Calculated properties

DFT-LDA run on TaNb2SiC4 (space group P3m1, no. 156) finished: calculated band gap = 0.00 eV
HSE06 hybrid DFT run on In3NbO4 (space group Imm2) finished: calculated band gap = 1.80 eV